First-principles data

Crystal, Space group, Case, Method, Result
HfTiV8Si6, C2, -, r²SCAN+D3(BJ)-ATM, DOS within ~0.4 eV of EF 0.728 states/eV per atom
Sr5Pd2Sn, Fmmm, "Bi substituting for Sn, 1 in 4", r²SCAN+SOC, DOS within ~0.4 eV of EF 0.587 states/eV per atom
Cu3Al4, R-3m, "Sn at the Al position (next to 6 Al and 6 Cu), 6.25% Sn doping", DFT-LDA, DOS within ~0.4 eV of EF 0.317 states/eV per atom
C15 HfCo2, -, "Fe at the Co position, 1 of 16 replaced", r2SCAN meta-GGA, DOS within ~0.4 eV of EF 0.752 states/eV per atom; spin polarization ratio near the Fermi energy -27.94 %; total magnetic moment per cell 17.29 Bohr magnetons; largest local spin magnetic moment μ_spin 2.450 Bohr magnetons
Ti3MoRuCo, P4mm, "neutral Ru vacancy, 24-atom cell", HSEsol, DOS within ~0.4 eV of EF 0.616 states/eV per atom; spin polarization ratio near the Fermi energy 6.30 %; total magnetic moment per cell 2.656 Bohr magnetons; largest local spin magnetic moment μ_spin 1.633 Bohr magnetons
Mo2Si, I4/mcm, "Cr at the Mo position, 1 of 16 replaced", HSE06 hybrid DFT, DOS within ~0.4 eV of EF 0.562 states/eV per atom
LaNi3Cu, Imma, "neutral vacancy on the Ni sublattice (8-fold site), 30 atoms/cell", r2SCAN meta-GGA, DOS within ~0.4 eV of EF 0.793 states/eV per atom
RhPt2Zn4, I4/mmm, "neutral vacancy on the Zn sublattice, 28 atoms/cell", HSE06 hybrid DFT, DOS within ~0.4 eV of EF 0.215 states/eV per atom
Ti2Mo2S7Te, P3m1, "neutral Mo-on-Ti antisite (6-fold site), 36-atom cell", v2-sregTM, DOS within ~0.4 eV of EF 0.369 states/eV per atom; spin polarization ratio near the Fermi energy 16.70 %; largest local spin magnetic moment μ_spin 0.469 Bohr magnetons
Mg2Sc6CO, Fm-3m, -, r2SCAN meta-GGA, DOS within ~0.4 eV of EF 0.788 states/eV per atom
Ba2AgIn2, C2/m, -, HISS, DOS within ~0.4 eV of EF 0.446 states/eV per atom
La2Cu3MnGe4, C222, "In at the Ge position (site 1 of 3), 1 of 12 replaced", HSE06 hybrid DFT, DOS within ~0.4 eV of EF 0.234 states/eV per atom; spin polarization ratio near the Fermi energy 19.58 %; largest local spin magnetic moment μ_spin 4.223 Bohr magnetons
Ti2NbCo6Pt3, Pm, "Cu at the Pt position (next to 8 Co, 2 Nb and 2 Ti), 1 of 6 replaced", r2SCAN meta-GGA, DOS within ~0.4 eV of EF 0.459 states/eV per atom; spin polarization ratio near the Fermi energy -73.55 %; total magnetic moment per cell 8.217 Bohr magnetons; largest local spin magnetic moment μ_spin 1.392 Bohr magnetons
Ni3Au2CuSn6, P-3m1, "neutral vacancy on the Au sublattice, 36 atoms/cell", r²SCAN+rVV10, DOS within ~0.4 eV of EF 0.426 states/eV per atom
ZrAlMoN3, I4mm, -, DFT (PBEsol), DOS within ~0.4 eV of EF 0.399 states/eV per atom
ScV2B6, P6/mmm, "neutral B self-interstitial, 27 atoms/cell", HSEsol, DOS within ~0.4 eV of EF 0.262 states/eV per atom